Simulation summary

T′-La2CuO4 (I4/mmm), Te substituting for Cu, 1 in 5 by DFT-r2SCAN (remark: doubtful: the average over energy may be far from the value at the Fermi level itself, and can even change the other way) -> D(E) averaged from about 0.4 eV below to about 0.4 eV above E_F 0.150 states/eV per atom
Zn₅Pt₆Zr (Cmmm) by DFT-HSE06 -> D(E) averaged from about 0.4 eV below to about 0.4 eV above E_F 0.199 states/eV per atom